Simulation summary

According to v2-sregTM, WAlO4 (space group C2/m, no. 12) ((001) in-plane biaxial strain of +2.4%, no out-of-plane cell relaxation) (remark: doubtful) has an electron effective mass of 2.20 mₑ.

At the TASK level, Sn3Cl2Br4 (space group P-3m1) shows an electron effective mass of 0.63 mₑ.

At the GGA-PBEsol level, AgIrS2 (space group P-3m1, no. 164) shows an electron effective mass of 0.23 mₑ.

According to WC, TaNbN2 (space group Imm2) has an electron effective mass of 0.46 mₑ.

According to r2SCAN+D3(BJ), C4H2N4S4 (space group C2/c) (at 4.5 GPa) (remark: doubtful: two programs disagree under rVV10) has an electron effective mass of 2.31 mₑ.

According to r²SCAN, K2TeAt6 (space group I4/m, no. 87) has an electron effective mass of 0.48 mₑ.

At the r²SCAN level, RbCdCl2Br (space group P4/mmm, no. 123) shows an electron effective mass of 0.24 mₑ.

According to r²SCAN, r-BN (under 1.5 GPa) has an electron effective mass of 0.48 mₑ.

At the LDA level, ordered In0.5Ga0.5S0.5Te0.5 (space group Ima2, no. 46) shows an electron effective mass of 0.22 mₑ.

According to r2SCAN+D3(BJ), 2H-CuAlO2 has an electron effective mass of 0.71 mₑ.

According to r²SCAN, ordered ZnSiP0.5SbAs0.5 (space group P1, no. 1) (P1 configuration, 50% heteroatomic pairs) has an electron effective mass of 0.15 mₑ.

At the r2SCAN+D3(BJ) level, Al6TeSe2S3 (space group P3m1) shows an electron effective mass of 0.55 mₑ.

At the r²SCAN level, ordered Rb0.5K0.5ClF6 (space group R-3, no. 148) ((11-20)-plane biaxial strain: -2%) (remark: doubtful) shows an electron effective mass of 3.02 mₑ.

At the rVV10 level, C6H6N2O2 (space group Pna21, no. 33) (under 4 GPa) shows an electron effective mass of 2.08 mₑ.

According to r2SCAN+rVV10, Ca2SnI6 (space group R-3m, no. 166) has an electron effective mass of 0.40 mₑ.

At the GGA-PBEsol level, ordered Sn0.2Ge0.8S0.6Te0.4 (space group R3m, no. 160) ((0001)-plane biaxial strain: +0.8%) (remark: doubtful: the gap is so narrow that the bands may be inverted) shows an electron effective mass of 0.13 mₑ.

At the HSE06 level, AcInOS2 (space group P4/nmm, no. 129) shows an electron effective mass of 1.09 mₑ.

According to r²SCAN, ZrPd2O6 (space group P-31m, no. 162) has an electron effective mass of 0.84 mₑ.

According to TASK, YLuAl2O6 (space group P-3m1, no. 164) (uniaxial [1-100] strain of -1%) has an electron effective mass of 0.44 mₑ.

According to r²SCAN, CsRbNa2Cd2O4 (space group C2) (+2.4% biaxial strain in the (001) plane, other dimensions held) has an electron effective mass of 0.34 mₑ.

According to GGA-PBEsol, SrBiCuS2Se (space group Cmcm, no. 63) (at the lattice parameters of SrYCuS2Se) has an electron effective mass of 0.30 mₑ.

According to optB88-vdW, sulvanite-type Cu3TaS4 has an electron effective mass of 1.24 mₑ.

At the r²SCAN level, Cu2CdSiS2Se2 (space group C2, no. 5) shows an electron effective mass of 0.16 mₑ.

According to r²SCAN, Sr6AsP2At3 (space group C2/m, no. 12) (remark: doubtful) has an electron effective mass of 0.45 mₑ.

According to r2SCAN+D3(BJ), C10H4N2S2 (space group P-1) (+0.5% biaxial strain in the (010) plane) (remark: doubtful) has an electron effective mass of 2.12 mₑ.

According to r2SCAN+D3(BJ), Sr2CaCl6 (space group Immm, no. 71) (remark: doubtful) has an electron effective mass of 0.79 mₑ.

According to GGA-PBEsol, Li2TlGaSe4 (space group Aem2, no. 39) has an electron effective mass of 0.18 mₑ.

At the r²SCAN level, Al2Ti2O7 (space group C2/c) (+1.5% uniaxial strain along [001]) shows an electron effective mass of 2.67 mₑ.

At the r2SCAN+rVV10 level, SiSSe (space group Ima2, no. 46) shows an electron effective mass of 0.88 mₑ.

According to GGA-PBEsol, Sn3P4 (space group P-43m, no. 215) ((111)-plane biaxial strain: -0.8%) has an electron effective mass of 0.28 mₑ.

According to r²SCAN, Ba3HfTi2O9 (space group Amm2, no. 38) ((010) in-plane biaxial strain of -2.25%, no out-of-plane cell relaxation) has an electron effective mass of 1.51 mₑ.

According to HSE06, LaAlSiO (space group P63mc, no. 186) (under 7.5 GPa) has an electron effective mass of 0.28 mₑ.